DFT results

Q: What does r2SCAN give for the W-Mo-Rh compound WMoRh2 (space group P4/mmm)?
A: The lowest optical phonon at the zone centre (negative if imaginary) is 125.3 cm⁻¹, the resistivity from phonons at 300 K (in the basal plane) is 7.299 μΩ cm, the resistivity from phonons at 300 K (along c) is 7.820 μΩ cm, the electron-phonon coupling constant λ is 0.364 and the electrons' mean free path at 300 K is 12.54 nm.

Task: estimate the r2SCAN result for Ba2SrNiO4 (space group C2/c) (remark: doubtful).
Answer: mean electron mass 2.97 electron masses

Q: What does LDA give for LaPdHgGa2 (space group I-4m2)?
A: The energy of formation is -0.65 eV per atom.

Q: What does LDA give for SnGe3Te4 (space group R3m)?
A: The volume is 26.8 Å³ per atom.